Computed values

(103) CaNi2Ge2 surface (space group I4/mmm), non-spin-polarized
functional: r²SCAN
work function: 3.96 eV

SrCa2P2 (space group P-3m1)
functional: r²SCAN
mass density: 2.66 g/cm³
E_compound − E_competing phases: -41 meV per atom
energy of cohesion: 3.90 eV/atom